## SnSi5 in C2/m
HSE06 results
calculated energy gap: 0.83 eV